First-principles data

| Crystal | Symmetry | Theory | Magnetic moment per atom [Bohr magnetons per atom] |
|---|---|---|---|
| Zr$_{2}$CrN | #194 | GGA-PBEsol | 0.49 |